Computed values

Formula, System, Functional, Remark, Result
gas-phase dissociative electron attachment e⁻ + GeCpMe3 → GeCpMe2⁻ (rearranged) + CH3, -, r2SCAN-D4//ωB97X-D3(BJ), not checked against measurements, "Eth (thermochemical, 0 K) 1.43 eV"
gas-phase dissociative electron attachment e⁻ + AsH2Et → AsHEt + H⁻, -, B2GP-PLYP-D3(BJ)//ωB97X-D3(BJ), not checked against measurements, "Eth (thermochemical, 0 K) 2.51 eV"
a 4-atom Sn cluster on α-cristobalite SiO2(101) with 4.9 single silanols per nm², unreacted with the surface, rev-vdW-DF2, the same calculation in r2SCAN+rVV10 missed its lab check, energy of the heaped or upright form less the flat-lying form 0.03 eV
non-crystalline In–Ga–Zn oxide with [In]:[Ga]:[Zn] = 1:3:2, "O atom (bonded to 2 Ga and 1 Zn; 3.11 Å from the defect) at an O vacancy holding one H (charge -1; as H on metal; the missing O was bonded to 1 Ga and 3 Zn; nearest metals Ga at 1.6 Å, Zn at 1.6 Å, Ga at 2.0 Å, Ga at 3.2 Å and Ga at 3.3 Å)", LAK on r2SCAN geometries, "such values missed their lab check; a learned potential made the glass; it may ionize in a larger cell; metals trap two of the electrons, and in HSE06 such forms are almost never as stable as charge +1", nuclear quadrupole coupling constant C_Q of ¹⁷O -3.39 MHz